Crystal; Space group; Case; Method; Remark; Result
La2Pd2In(100) surface; P4/mbm, tetragonal; film thickness 7.8 Å; r2SCAN+SOC; doubtful; density of states within about 0.2 eV of the Fermi energy 0.667 states/eV per atom
delafossite PdCoO2; R-3m; -; DFT-HSE06; -; density of states within about 0.4 eV of the Fermi energy 0.086 states/eV per atom
Ca2CuF8; C2/m; (100) surface, 4.4 Å film; PBEsol+D3(BJ); -; VBM depth below vacuum 6.0 eV
Sr2In3GaO8; R-3m, rhombohedral; -; DFT-PBEsol; -; "shear modulus (VRH average) 30.98 GPa; Young's modulus E in the Hill approximation 85.97 GPa; ω_max(Γ) of the simulation cell 602.6 1/cm; SrIn2O4–SrGa2O4 mixing energy (Fd-3m endmembers as reference) 6.294 meV/atom; VRH Poisson's ratio 0.388; longitudinal wave velocity of the polycrystalline aggregate 5.341 km s⁻¹"
YScTa2Ir4SbP3; Pm; -; DFT-r2SCAN; -; E_f -0.9 eV atom⁻¹
YNiIn; P31m, trigonal; point defect Sc_Y, substituted fraction x = 1/9; PET-MAD-S 1.6 (machine-learned potential); -; energy of substitution 0.2 eV
Sr2Rh4Sn3Bi; P-4m2, tetragonal; point defect Vac_Sn^{0} (4-fold site), 30-atom supercell; DFT-HSE06; -; density of states within about 0.4 eV of the Fermi energy 0.459 states/eV per atom
Nb2Co2In; P4/mbm; (100) surface, 3.5 Å film; DFT-HSE06; -; "density of states within about 0.2 eV of the Fermi energy 0.495 states/eV per atom; spin polarisation near the Fermi level 45.65 %; largest single-site spin moment (m_max) 1.903 μB"
TiSn2S2Se4; Cm, monoclinic; point defect I_Se (site 1 of 4), substituted fraction x = 1/12; rVV10; -; density of states within about 0.4 eV of the Fermi energy 0.277 states/eV per atom
tetrataenite (FeNi); -; -; PBEsol+DMFT; -; calculated energy gap 0.0 eV
BaSrPtGe; R3m; -; DFT-PBEsol; -; lowest zone-center optical phonon frequency (negative if imaginary) 66.37 1/cm
MgWPt2; P4/mmm; neutral Pt vacancy, 32-atom cell, from the pure elements; r2SCAN+D3(BJ)+SOC; -; E_f 3.1 eV
CaMgSb2; Pmmn, orthorhombic; point defect H_i^{0}, 32-atom supercell, elemental reference states; PET-MAD-S 1.6 (machine-learned potential); doubtful: the cells may differ in a second way, such as a distortion that only some of them made, so their differences needn't come from the stated change; E_f 0.6 eV
Ba2Pd3Ga4Sn; C222; -; vdW-DF2; -; density of states within about 0.4 eV of the Fermi energy 0.551 states/eV per atom
BaCrS3; P63/mmc; (10-10) surface, 17.1 Å film; DFT-PBEsol; -; total magnetic moment per atom 0.4 μ_B/atom
Ca5As3; P63/mcm; Ta substituting for Ca (14-fold site), 1 in 20; DFT-r2SCAN; -; energy of substitution 4.4 eV